Computed values

With r2SCAN, we obtain for Cs3ZrF7 (Cm) a volume of 22.0 Å³ per atom.

With r2SCAN, we obtain for orthorhombic La4ZnSn3 (Pmm2) a volume of 31.4 Å³ per atom.

With r2SCAN, we obtain for PdTi3Te6 (R-3) a volume of 25.4 Å³ per atom.

With r2SCAN+U, we obtain for monoclinic CuScF5 (C2/c) a volume of 12.8 Å³ per atom.

With r2SCAN, we obtain for triclinic Sr2AgOsO6 (P-1) a volume of 13.8 Å³ per atom.

With r2SCAN, we obtain for LaRhCuGe2 (I-4m2) a volume of 18.5 Å³ per atom.

With r2SCAN, we obtain for Rb2BO3 (P63/mmc) a volume of 19.6 Å³ per atom.

With r2SCAN, we obtain for tetragonal Ca2ScNi3As4 (P-4m2) a volume of 17.7 Å³ per atom.

With r2SCAN+rVV10, we obtain for monoclinic Cs3Pb2NpS6 (C2/m) a volume of 30.6 Å³ per atom.

Calculations on rhombohedral Y2HfNi9 (R-3m) with r2SCAN yield a volume of 13.7 Å³ per atom.

Calculations on monoclinic Zn2(PO4)F (C2/c) with r2SCAN yield a volume of 11.0 Å³ per atom.

Calculations on ZrIBr2 (Ama2) with r2SCAN+rVV10 yield a volume of 33.5 Å³ per atom.